Simulation summary

Q: What does r²SCAN give for CdCs2SeSO6 (R3m) (at a pressure of 1.5 GPa) (remark: doubtful)?
A: The hole conductivity effective mass (directional harmonic mean) is 6.872 m₀.

Task: estimate the PBEsol result for laurite (RuS2).
Answer: hole conductivity effective mass (directional harmonic mean) 0.901 m₀

Task: estimate the r²SCAN result for Li2GeO3 (Cmc21) (ε_biax = +0.5% in the (010) plane) (remark: doubtful).
Answer: hole conductivity effective mass (directional harmonic mean) 2.900 m₀

Task: estimate the PBE result for HfZr2SiO8 (I-4) (at 10 GPa).
Answer: hole conductivity effective mass (directional harmonic mean) 2.051 m₀

Task: estimate the rSCAN result for rubidium palladium carbide (Rb2PdC2) (P-3m1) (remark: doubtful).
Answer: hole conductivity effective mass (directional harmonic mean) 0.690 m₀

Task: estimate the PBE+D3(BJ) result for GaBNP (P-6m2) (+0.5% biaxial strain in the (0001) plane).
Answer: hole conductivity effective mass (directional harmonic mean) 0.248 m₀, strain energy 1.270 meV atom⁻¹ and mean in-plane normal stress in the tension-positive convention 2.673 GPa

Q: What does GLLB-SC give for barium tin hafnium oxide (BaSnHf2O6) (Pmm2) (+1.6% biaxial strain parallel to (001), zero out-of-plane strain) (remark: doubtful)?
A: The hole conductivity effective mass (directional harmonic mean) is 2.316 m₀.

Task: estimate the LDA result for magnesium tin oxide (MgSnO2) (P4mm) (at a pressure of 2 GPa).
Answer: hole conductivity effective mass (directional harmonic mean) 0.843 m₀